Q: What does r2SCAN give for a Ga atom (neighbours O at 1.81, 1.85, 1.85 and 1.86 Å; nearest metal Zn at 2.69 Å; 2.07 Å from the defect) at an O vacancy (charge +2; the missing O was bonded to 3 Ga and 1 Zn; nearest metals Ga at 2.1 Å, Zn at 2.3 Å, Ga at 2.4 Å, Ga at 2.4 Å and Ga at 3.1 Å) in a-InGaZnO4 (low density, 5.53 g/cc) (remark: such values missed their lab check; a learned potential made the glass)?
A: The quadrupole coupling C_Q of ⁷¹Ga is -9.7 MHz and the field-gradient asymmetry η is 0.69.